* SrH₂S₂, 2D sheet, bilayer, 180° twist, H on top of S: r2SCAN+D3(BJ) ionization potential 5.47 eV
* SnHgSe₂, 2D sheet, bilayer, parallel stacking, Se above a hollow site: HSE06+D3(BJ) (remark: doubtful) ionization potential 4.31 eV
* Sc₂Se₃, 2D sheet, bilayer, parallel stacking, Se over Se: HSE06+D3 ionization potential 6.97 eV
* LaFI₂, 2D sheet, bilayer, 180° twist, I on top of La: r²SCAN ionization potential 6.78 eV
* GeSb₂Se₄, 2D sheet: MS2 (remark: doubtful) ionization potential 5.66 eV
* SiS₂, 2D sheet, bilayer, one layer rotated by 180°, S directly above S: r2SCAN+D4 ionization potential 6.71 eV
* PbZnSeTe, 2D sheet: HISS (remark: doubtful) ionization potential 6.45 eV
* Po2Bi2S, sheet, two layers, parallel, Po over S: HSE06+D3 ionization potential 5.07 eV